## an O vacancy with added H near the interface of amorphous ZrO2 on amorphous Al2O3, 1.8 Å into the amorphous ZrO2 from interface 1
HISS results
remark: one site in one model; shallow levels aren't counted; the passivant doesn't stay bonded at the defect; its depth differs with its charge
stable charge state at the a-ZrO₂ VBM: 3 e
thermodynamically stable charge state for EF at the a-ZrO₂ CBM: 1 e